With r2SCAN-D4//ωB97X-D3(BJ), we obtain for F⁺ fragment ion production via e⁻ + MoF<sub>4</sub> → MoF<sub>3</sub> + F⁺ + 2e⁻ in the gas phase (remark: not checked against measurements) a 0 K thermochemical threshold energy of 22.23 eV.